Calculated properties

When O substituting for N (site 1 of 3) in ScHf4N5 in C2/m (1 in 15) is calculated with HSE12s, the mean density of states in a window of roughly ±0.4 eV centred on EF is 0.251 states/eV per atom.
We ran LDA on platinum substituting for nickel (Pt(Ni)) in δ-Al3Ni2 (sublattice concentration 1/12) (remark: doubtful: it includes the strain energy of another functional's geometry) and found that its substitution energy is -0.76 eV.
We ran GW (G₀W₀@PBE) on InGa7Te2Se6 in P1 and found that its calculated widest gap in the density of states around EF is 0.927 eV and its calculated gap between the highest occupied and lowest unoccupied levels is 0.927 eV.
When the (010) surface of CuIn2Se3Cl in Cm (4.1 Å film) is calculated with r2SCAN, the electron affinity is 4.42 eV.
When the Mg-Ag-Ga compound Mg6Ag2Ga in P-3m1 is calculated with HSE06 (remark: doubtful), the mean density of states in a window of roughly ±0.4 eV centred on EF is 0.242 states/eV per atom.
We ran HSE06 on a neutral barium vacancy (V(Ba)) (site 2 of 2) in Ba-Ni-Cu compound Ba2NiCu in R3m (calculated in a cell of 28 atoms) and found that its mean density of states in a window of roughly ±0.4 eV centred on EF is 0.596 states/eV per atom.
We ran HSE06 on the Au-Cu-Ag-Sn compound Au6CuAgSn6 in R3 and found that its mean density of states in a window of roughly ±0.4 eV centred on EF is 0.301 states/eV per atom and its mixing energy relative to Au3AgSn3 and Au3CuSn3 in the R-3 structure is 1.902 meV/atom.
When a neutral calcium vacancy (V(Ca)) in BaCaCuBiO5 in P4mm (calculated in a cell of 36 atoms) is calculated with r2SCAN, the mean density of states in a window of roughly ±0.4 eV centred on EF is 0.165 states/eV per atom.